Calculated properties

compound	case	theory	remark	result
amorphous InGaZnO4 cooled from the melt at 3 K/ps	Ga atom (neighbours O at 1.83, 1.84, 1.84 and 1.92 Å; nearest metal Zn at 3.16 Å; 2.75 Å from the defect) at interstitial H (charge 0; as H on metal; nearest metals Zn at 1.8 Å, Ga at 2.7 Å, Zn at 2.8 Å, Ga at 3.1 Å and Ga at 3.2 Å)	LAK on r²SCAN geometries	a learned potential made the glass; this form is never the stable one in HSE06	net s spin on the atom (in its PAW sphere) -0.001 electrons; net p spin on the atom (in its PAW sphere) -0.002 electrons; net d spin on the atom (in its PAW sphere) 0.000 electrons
a-SiO2 with a low mass density	one CO molecule, bottleneck geometry for a single cell: centre to nearest atom of the empty glass 2.88 Å, ring composition 9 Si and 9 O, shortest guest–glass separation C···O 2.85 Å	r²SCAN+rVV10	not checked against measurements; the glass is a bond-switching model	barrier to permeation (highest point of the easiest path through the glass, relative to the free gas) -0.14 eV; barrier to diffusion (highest point of the easiest path through the glass, relative to the lowest site) 0.17 eV; zero-point correction to the barrier to permeation 0.03 eV